Computed values

r²SCAN predicts that a slab cut parallel to the (001) plane of In<sub>2</sub>Ag<sub>6</sub>Au<sub>3</sub> (roughly 10 angstroms thick, using the ordered phase's crystallographic axes, outermost silver atoms replaced by cobalt) has a magnetic moment of 0.34 μB per atom.
GGA-PBEsol gives Ir<sub>2</sub>PuSi<sub>2</sub>(100) (P4/nmm) (t<sub>film</sub> = 8.2 Å) (remark: not the ground state) a magnetic moment of 1.04 μB per atom.
r²SCAN predicts that CuSrO<sub>6</sub>I(11-20) (P312) (t<sub>film</sub> = 10.3 Å) has a magnetic moment of 0.11 μB per atom.
r²SCAN predicts that an ultrathin sheet of VHf<sub>2</sub>Te<sub>6</sub> (C2/m) (thickness of 2 layers) has a magnetic moment of 0.20 μB per atom.